PET-OMat-S (machine-learned potential) gives DyCuP2 (No. 119) an elastic constant C44 of 65.62 GPa, a ν_H of 0.248, a longitudinal wave velocity of the polycrystalline aggregate of 5.172 km/s, a polycrystalline shear wave velocity of 2.994 km/s and a Θ_D (elastic) of 379.7 K.
MACE-MPA-0 (machine-learned potential) predicts that Zn2NiSi (P63/mmc) has an elastic constant C44 of 44.22 GPa, a ν_H of 0.327, a longitudinal wave velocity of the polycrystalline aggregate of 5.499 km/s, a polycrystalline shear wave velocity of 2.791 km/s and a Θ_D (elastic) of 389.9 K.
DFT-PBEsol gives AgCuIn2 (No. 139) an elastic constant C44 of -6.83 GPa, a ħω_p (directional average) of 8.875 eV, a free-carrier plasma energy in the ab plane of 8.975 eV, an unscreened plasma frequency along c of 8.671 eV, a product of resistivity and electron mean free path, averaged over directions of 8.265 10⁻¹⁶ Ω m² and an in-plane ρλ product of 8.171 10⁻¹⁶ Ω m².
MACE-MPA-0+D3(BJ) (machine-learned potential) predicts that K2BaMo2O8 (No. 166) has an elastic constant C44 of 14.40 GPa, a ν_H of 0.328, a longitudinal wave velocity of the polycrystalline aggregate of 3.742 km/s, a polycrystalline shear wave velocity of 1.895 km/s and a Θ_D (elastic) of 242.3 K.
PET-OMAD-S (machine-learned potential) gives TaTiRu6 (No. 123) an elastic constant C44 of 142.6 GPa, a ν_H of 0.322, a longitudinal wave velocity of the polycrystalline aggregate of 5.777 km/s, a polycrystalline shear wave velocity of 2.959 km/s and a Θ_D (elastic) of 409.2 K.
PET-OMat-S (machine-learned potential) predicts that Hf2N2Se (P63/mmc) has an elastic constant C44 of 80.45 GPa, a ν_H of 0.299, a longitudinal wave velocity of the polycrystalline aggregate of 5.075 km/s, a polycrystalline shear wave velocity of 2.718 km/s and a Θ_D (elastic) of 366.0 K.
DFT-PBEsol predicts that Cs4TeHI (No. 107) has an elastic constant C44 of 4.15 GPa, a ν_H of 0.298, a longitudinal wave velocity of the polycrystalline aggregate of 2.073 km/s, a polycrystalline shear wave velocity of 1.113 km/s and a Θ_D (elastic) of 103.9 K.
PET-OMat-S (machine-learned potential) predicts that molybdenum diboride (MoB2) (No. 194) has an elastic constant C44 of 213.3 GPa, a ν_H of 0.216, a longitudinal wave velocity of the polycrystalline aggregate of 9.185 km/s, a polycrystalline shear wave velocity of 5.529 km/s and a Θ_D (elastic) of 868.8 K. In the lab, MoB2 (phase not stated) shows a Debye temperature of 534 K (calorimetric, low temperature, acoustic modes only convention, low-temperature heat capacity).
PET-OMAD-S (machine-learned potential) predicts that chalcopyrite cadmium tin phosphide has an elastic constant C44 of 41.15 GPa, a ν_H of 0.286, a longitudinal wave velocity of the polycrystalline aggregate of 4.559 km/s, a polycrystalline shear wave velocity of 2.494 km/s and a Θ_D (elastic) of 283.0 K. Experimentally, it has a Debye temperature of 264 K (chalcopyrite).
SevenNet-l3i5 (machine-learned potential) predicts that Au4Cu3 (No. 139) has an elastic constant C44 of 34.61 GPa, a ν_H of 0.449, a longitudinal wave velocity of the polycrystalline aggregate of 3.148 km/s, a polycrystalline shear wave velocity of 0.958 km/s and a Θ_D (elastic) of 130.4 K.
PET-MAD-S 1.6 (machine-learned potential) gives ordered TiGa0.2Al0.8 (No. 123) an elastic constant C44 of 106.8 GPa, a ν_H of 0.245, a longitudinal wave velocity of the polycrystalline aggregate of 6.889 km/s, a polycrystalline shear wave velocity of 4.006 km/s and a Θ_D (elastic) of 525.4 K.
PET-OMat-S (machine-learned potential) predicts that MgCdHgS3 (No. 156) has an elastic constant C44 of 15.00 GPa, a ν_H of 0.353, a longitudinal wave velocity of the polycrystalline aggregate of 3.997 km/s, a polycrystalline shear wave velocity of 1.903 km/s and a Θ_D (elastic) of 216.9 K.